Simulation summary

| formula | symmetry | case | method | average volume per atom [Å3/atom] |
|---|---|---|---|---|
| GaMoO4F | P4/nmm, tetragonal | under 4 GPa | DFT-PBEsol | 12.6 |